First-principles data

Compound; System; Theory; Remark; Result
SiO₂ (amorphous, dried, strained and exposed Si, free OH: 1.4/nm²); N atom (bonded to 2 N) of intact adsorbed benzotriazole, surface concentration Γ = 0.69 nm⁻²; r²SCAN+rVV10; "one small patch, and a learned potential made the glass; the surface is metastable, as it has a lower form"; "shortest N-N bond distance 1.30 Å; upper end of the N–N bond-length range 1.33 Å; height above the topmost non-hydrogen atom of the adsorbate-free surface 0.8 Å"
adsorbate-free Ir (111) facet; N atom (bonded to 2 N, and to Ir of the surface) of intact adsorbed benzotriazole, surface concentration Γ = 0.98 nm⁻²; r²SCAN+rVV10; -; "shortest N-N bond distance 1.37 Å; upper end of the N–N bond-length range 1.40 Å; length of the N-Ir bond to the substrate 2.17 Å; height above the topmost non-hydrogen atom of the adsorbate-free surface 2.1 Å"